DFT results

Formula  Space group  System  Theory  Remark  CBM effective mass [m_e]
GaPSe4  I-4  biaxially strained by -1.2% in the (001) plane  GLLB-SC  -  0.78
Ga4TeSe2S  -  sheet  DFT-PBEsol  -  0.20
PtSe2 (platinum diselenide)  -  freestanding sheet, uniaxially strained in-plane by +1%, normal to a shortest lattice vector  DFT (r2SCAN)  doubtful  0.31
Hf2SiN4  Pm  -  DFT-PBEsol  -  0.49
Hg2RbBO3F2  R32  -  RPBE+D3  -  0.55
Mo3WS8  Pmm2  biaxially strained by +2% in the (010) plane  DFT (LDA)  -  0.60
PbCdO2  P4/nmm  -  DFT-PBE  -  0.50
GeSi2  P-3m1  biaxially strained by +2% in the (0001) plane  DFT-PBE  -  0.14